Compound, System, Theory, Remark, Mean reaction energy between zero coverage and this coverage [eV], Average reaction energy from 0.8 per nm² to this coverage [eV]
"hydroxylated rutile SnO2(110), with 4.7 terminal OH and 4.7 bridging OH per nm², after adsorbing 1.6 HCl per nm²", "reaction HCl(g) → HCl(surface, split or whole), 1.29 nm² cell", r2SCAN+rVV10, not checked against measurements; sensitive to the slab's thickness, -1.17, -1.29